Within r2SCAN+rVV10, the reaction [C11H19O2]* + RuO4 → [C11H19O2]O2RuO2* at a full inhibitor layer of 2,2,6,6-tetramethyl-3,5-heptanedione (enol) (bound by Hthd + OH* → C11H19O2* + H2O; 1.4 per nm²) on non-crystalline SiO2 with 4.1 surface OH groups per square nanometer (surface cell area 1.45 nm²) (remark: not checked against measurements; one patch of a glass that a learned potential made; the reference layer relaxed to a lower form; the slab has a lower form) is found to have an apparent barrier (transition state vs. separated reactants) of 0.12 eV, an energy barrier with respect to the adsorbed state of 0.62 eV and a reaction energy to the adsorbed products, relative to the separated reactants of -1.26 eV.
Within ωB97M-V//ωB97X-D3(BJ), the gas-phase dissociation BH(OMe)2⁺ → BH(OMe)⁺ + OCH3 (remark: not checked against measurements) is found to have an energy change on dissociation at 0 K of 1.81 eV.
Hf_Mo–V_Se complex in free-standing monolayer 2H-MoSe2 was studied in HSE06 (remark: such values missed their lab check), where its (+/0) defect level above the top of the valence band equals -0.07 eV, its (+/0) defect level below the bottom of the conduction band equals 2.05 eV, its (+1/0) charge transition level relative to the vacuum level equals -5.80 eV, its (0/-) defect level above the top of the valence band equals 0.75 eV, its (0/-) defect level below the bottom of the conduction band equals 1.23 eV and its (0/-1) charge transition level relative to the vacuum level equals -4.97 eV.
Within ωB97M-V//ωB97X-D3(BJ), the gas-phase dissociative ionization e⁻ + HfCp2Me → HfCp2 + CH3⁺ + 2 e⁻ (remark: not checked against measurements; a ground state's spin is unsure) is found to have an Eth (thermochemical, 0 K) of 13.04 eV.
A Zn atom (bonded to 4 O; 2.94 Å from the defect) at an O vacancy holding one H (charge +1; as H on metal; the missing O was bonded to 1 Ga and 2 Zn; nearest metals Ga at 1.8 Å, Zn at 2.0 Å, Zn at 2.3 Å, Zn at 2.9 Å and Zn at 3.2 Å) in amorphous In-Ga-Zn oxide (In:Ga:Zn = 5:1:3) was studied in r2SCAN (remark: not checked against measurements; a learned potential made the glass; without the cell's charged background, about 0.2 eV higher per unit of positive charge; with the core hole its sign may differ), where its initial-state Zn 1s core-level binding energy shift relative to the Zn average in the defect-free film equals 0.49 eV and its Zn 1s binding energy shift without final-state effects, relative to the same atom in the absence of the defect equals 0.08 eV.
Within ωB97M-V//ωB97X-D3(BJ), gaseous WS3 (name: tungsten trisulfide) is found to have a S 3p component of the MO emptied upon vertical ionization of 99 % and an RMS radius of the orbital vacated by vertical ionization of 2.3 Å.
Within r2SCAN+rVV10, one Bi atom on suspended single-layer h-BN with a 21.8° tilt GB made of 5-7 rings, B-B bonded (remark: this method missed its lab check) is found to have a binding strength at the deepest site, measured from the isolated atom (positive if bound) of 0.28 eV, an energy at the penetration transition state, referenced to the free atom of 7.41 eV, a ΔE at the most stable site vs. bulk Bi of 2.27 eV, an energy relative to bulk Bi at the transition state for passing through of 9.96 eV, an energy relative to an adatom on the pristine sheet at its deepest site of -0.10 eV and a transition-state energy of through-layer migration, adatom on the pristine layer as reference of 7.59 eV.
Within r2SCAN, an In atom (bonded to 5 O; 3.87 Å from the defect) at interstitial H (charge +1; as a hydroxyl; nearest metals Zn at 2.4 Å, Ga at 2.5 Å, Zn at 2.7 Å, Zn at 3.3 Å and Zn at 3.3 Å) in InGaZnO4 (amorphous, low density, 4.75 g/cm³) (remark: not checked against measurements; a learned potential made the glass; includes a lasting rearrangement of the glass; without the cell's charged background, about 0.2 eV higher per unit of positive charge; with the core hole its sign may differ) is found to have an initial-state In 1s core-level binding energy shift relative to the In average in the defect-free film of 0.02 eV and an In 1s binding energy shift without final-state effects, relative to the same atom in the absence of the defect of 0.09 eV.
Within LDA, SrTiO3 perovskite ((001) epitaxial film at a biaxial misfit strain of 0%, P1 phase, pseudocubic axes chosen so that a ≤ b) (remark: the same calculation in r2SCAN+rVV10 missed its lab check; functionals disagree on how polar it is; the cell is polar, so this may be a frozen ferroelectric's response; its symmetry isn't settled; r2SCAN+rVV10 missed a lab check of how strain shifts anatase's soft mode; omits the quantum motion that keeps real SrTiO3 non-polar) is found to have an a-axis soft-mode frequency of 25 cm^-1, a wavenumber of the soft transverse optical phonon polarised along b of 25 cm^-1, a soft-mode frequency ωs in the c direction of 25 cm^-1, a proportion of the ionic dielectric response along a arising from the soft phonon of 0.50, a fractional soft-mode contribution to ε_ion along b of 0.65 and a relative weight of the soft mode in the phonon part of the permittivity (E ∥ c) of 0.23.
SiH3SiH2 adsorbed on Si-terminated tetragonal MoSi2(112) precovered with 7.3 O per nm² (1.24 nm² cell) was studied in rev-vdW-DF2 (remark: the surface itself rearranges; the layer rearranges into a lower form than its reference; the layer has a lower arrangement that the search missed; may include a further rebuilding of the surface), where its adsorbate net charge from Bader charge analysis equals 0.05 e, its adsorption-induced work function change equals -0.05 eV and its highest harmonic wavenumber of the adsorbate equals 2175 cm^-1.
Within ωB97X-V, the gas-phase addition TS for WOCl4 + CH3OH → W(CH3O)(OH)Cl4 (on the singlet surface) is found to have a H-O distance (breaking bond) of 1.28 Å, a Mayer bond order (MBO) of the H–O bond being broken of 0.36, an incipient W–O bond distance of 2.06 Å, a Mayer bond order between the bond-forming W and O atoms of 0.72, an incipient H–O bond distance of 1.17 Å and a Mayer bond order between the bond-forming H and O atoms of 0.53.
Within r2SCAN with semicore states, a Ga atom (bonded to 5 O at 1.86 to 2.28 Å) in amorphous In-Ga-Zn-O (In:Ga:Zn = 3:1:2) (quenched sample no. 2, free of defects) (remark: such values missed their lab check; a learned potential made the glass) is found to have a ⁷¹Ga quadrupolar coupling constant C_Q of -17.8 MHz.